{"formula": "H-decorated O vacancy near the interface of amorphous La₂O₃ on amorphous SiO₂", "case": "6.0 Å from interface 1 on the amorphous SiO₂ side", "xc": "r²SCAN", "remark": "one site in one model; this method missed its lab check", "Si-H bond length (charge state +1) [Å]": 1.463, "harmonic Si-H stretch wavenumber (charge state +1) [cm-1]": 2324, "anharmonic Si-H stretch wavenumber (charge state +1) [cm-1]": 2260, "harmonic Si-D stretch wavenumber (charge state +1) [cm-1]": 1672, "anharmonic Si-D stretch wavenumber (charge state +1) [cm-1]": 1639}
{"formula": "O vacancy with added H near the interface of SiO₂ on Si₀.₇₅Ge₀.₂₅(001) strained to Si", "case": "0.4 Å from interface 1 on the amorphous SiO₂ side", "xc": "r²SCAN", "remark": "one site in one model; its depth differs with its charge; this method missed its lab check", "Si-H bond length (charge state 0) [Å]": 1.456, "harmonic Si-H stretch wavenumber (charge state 0) [cm-1]": 2372, "anharmonic Si-H stretch wavenumber (charge state 0) [cm-1]": 2310, "harmonic Si-D stretch wavenumber (charge state 0) [cm-1]": 1707, "anharmonic Si-D stretch wavenumber (charge state 0) [cm-1]": 1674}
{"formula": "a Si vacancy with added 2 H near the interface of HfSiO4 on Si(001)", "case": "3.1 Å into the Si from interface 1, the upper (001) face of Si against HfSiO4", "xc": "r²SCAN", "remark": "one site in one model; this method missed its lab check", "Si-H bond length (charge state 0) [Å]": 1.487, "harmonic Si-H stretch wavenumber (charge state 0) [cm-1]": 2130, "anharmonic Si-H stretch wavenumber (charge state 0) [cm-1]": 2043, "harmonic Si-D stretch wavenumber (charge state 0) [cm-1]": 1533, "anharmonic Si-D stretch wavenumber (charge state 0) [cm-1]": 1487}